DFT results

compound  case  method  remark  mean length of the stretching bonds [Å]
alpha-cristobalite SiO2 (101) surface carrying 4.9 × 10¹⁴ single silanols/cm²  band of the antisymmetric Si-O stretch of O bonded to two Si (one mode per cell) at the reacting site after the step O-H* + Si(nPr)(OMe)3 → O-Si(nPr)(OMe)2* + MeOH, cell area 1.6 nm²  rev-vdW-DF2  the product may have lower forms  1.629